Calculated properties

formula, symmetry, system, theory, remark, result
"hydroxylated α-Al2O3(0001), with 15.3 bridging OH per nm²", -, "band of the Mo-F stretch of F bonded to Mo (one mode per cell) at the reacting site after the step O-MoF5* + H2O → O-MoF4(OH)* + HF (earlier: MoF6 binds at O-H and loses F as HF), 1.4 nm² cell", DFT-PBEsol, such values missed their lab check in r2SCAN+rVV10; the product may have lower forms, harmonic normal-mode frequency 684 cm⁻¹
α-quartz silica, -, "defect pair of gallium incorporated on the silicon sublattice and nitrogen incorporated on the oxygen sublattice (Ga_Si–N_O), charge +1, spin 1/2, about C1 symmetry, nucleus: O with 1 N at 1.33 Å and 1 Si at 1.73 Å, 1.33 Å from the atom with the most spin", DFT-HSE06, -, p-orbital spin population in the atom's PAW sphere 0.218 electrons
a-InGaZnO4, -, "In atom (bonded to 5 O at 2.05 to 2.25 Å), quenched structure 5, no defects", r2SCAN with semicore states, "such values missed their lab check, which had only other elements; a learned potential made the glass", nuclear quadrupole interaction constant C_Q(¹¹⁵In) -181 MHz
molybdenum disilicide, I4/mmm, "freestanding (001) thin film (t = 0.78 nm), 6-atomic-layer slab, Si-terminated on both sides, unrelaxed spacing of 1.29 Å to the subsurface Mo layer, ordered H adlayer of 9.7 atoms/nm² on the top surface", RPBE on rescaled r2SCAN geometries, not checked against measurements, [E(slab + n H) − E(slab) − (n/2) E(H2)]/n without ZPE -0.43 eV
the reaction MoH2Cp2* + H* → MoH2(Cp)* + CpH* on Mo(110), -, -, RPBE//rev-vdW-DF2, "the saddle is only one stage's, and another may be higher; a lower minimum lies just before the saddle; DFT didn't follow the whole path; the top lies below the separated reactants or products", "ETS − EIS, with the reactants adsorbed separately as the initial state -0.33 eV"
nickel monosilicide, Pnma, "molybdenum incorporated on the nickel sublattice (Mo_Ni), element-rich limits at μi = μi(pure element) or where a vacancy formation energy reaches zero, other compounds neglected", DFT-r2SCAN, not checked against measurements, heat of solution of bulk molybdenum at the Ni-rich limit 1.51 eV; heat of solution of bulk molybdenum at the Si-rich limit 0.57 eV
a shorted capacitor of polar (Pca21) Hf0.5Zr0.5O2 (111) between Ru(0001) electrodes, -, "6 cation planes thick, ordered alloy, hcp Ru strained to fit the film, abrupt single-domain model, polarization counted from cubic fluorite, polarized from bottom to top, with one added H atom just above cation plane 5 from the bottom (by its place in the cubic fluorite), one per 45 Å², neutral cell", PBEsol with a finer k-mesh on r2SCAN+rVV10 geometries, not checked against measurements, "formation energy of the added H (relative to H2 at 0 K, uncorrected) 0.37 eV"
gaseous SiFI3, -, name: fluorotriiodosilane, binary-encounter-Bethe (BEB) theory on Hartree-Fock orbitals with an ωB97M-V threshold, not checked against measurements, electron-impact ionisation rate coefficient for Maxwellian electrons at kT = 2 eV 7e-16 m³/s; electron-impact ionisation rate coefficient for Maxwellian electrons at kT = 3 eV 5.5e-15 m³/s; electron-impact ionisation rate coefficient for Maxwellian electrons at kT = 5 eV 3.3e-14 m³/s; electron-impact ionisation rate coefficient for Maxwellian electrons at kT = 10 eV 1.5e-13 m³/s
gaseous Hf(EtCp)(NMe2), -, name: (dimethylamido)(ethylcyclopentadienyl)hafnium, binary-encounter-Bethe (BEB) theory on Hartree-Fock orbitals with an ωB97M-V threshold, not checked against measurements; Hartree-Fock's electronic state may differ from DFT's; spin-contaminated, electron-impact ionisation rate coefficient for Maxwellian electrons at kT = 2 eV 3.2e-15 m³/s; electron-impact ionisation rate coefficient for Maxwellian electrons at kT = 3 eV 1.4e-14 m³/s; electron-impact ionisation rate coefficient for Maxwellian electrons at kT = 5 eV 6e-14 m³/s; electron-impact ionisation rate coefficient for Maxwellian electrons at kT = 10 eV 2.4e-13 m³/s
gaseous Ru(OH)2⁺, -, "quartet, cation of: dihydroxoruthenium", B2GP-PLYP-D3(BJ)//ωB97X-D3(BJ), a ground state's spin is unsure, doublet–quartet electronic energy gap (ED − EQ) 0.29 eV
Σ33 (714)[11-2] symmetric tilt grain boundary in rock-salt TiN, -, -, RPBE, not checked against measurements, grain boundary energy 2.020 J/m2
CH2CH2OH/Ru(0001), -, -, optB88-vdW//rev-vdW-DF2, the same calculation in rev-vdW-DF2 missed its lab check, "E_form (ref. CH4(g), H2O(g), H2(g)) 1.22 eV"